Simulation summary

Crystal  Case  Theory  Remark  Marcus barrier for conduction-band electron capture by the +4 charge state [eV]
m-HfO2  titanium interstitial defect, net spin moment: 0 μB for charge +4, 1 μB for charge +3  DD-r2SCAN  such barriers missed their lab check, and real ones can be far lower  1.23